Calculated properties

Calculations on the band of the bend of SiH bonded to three Mo (the lower in wavenumber of 2 such; one mode per cell) at the reacting site after the step SiH4 → SiH3* + H* on bare Mo(110) (1.1 nm² cell) with r2SCAN+rVV10 (remark: not checked against measurements; the product may have lower forms) yield an infrared intensity (per cell, field normal to the surface) of 1.1 km/mol.

Calculations on one impact of a neutral 25 eV Ar atom on (2×1)-reconstructed Si0.5Ge0.5(100) surface with every dimer atom capped by a single Cl (incident along the surface normal, aim point 0.1 Å from the topmost Si, trajectory 0.64 Å from Cl (1.9 Å above the top) and 0.10 Å from a top Si, T = 0 K, depth measured down from the topmost host atom (negative above)) with r2SCAN molecular dynamics (remark: one trajectory, not a mean) yield a depth of the projectile (at 43.1 fs) of -2.63 Å, a depth of the projectile (at 60.6 fs) of -2.36 Å, a depth of the projectile (at 129.9 fs) of -2.26 Å, a depth of the projectile (at 255.3 fs) of -3.19 Å, a depth of the projectile (at 381.3 fs) of -4.48 Å and a depth of the projectile (at 465.3 fs) of -5.44 Å.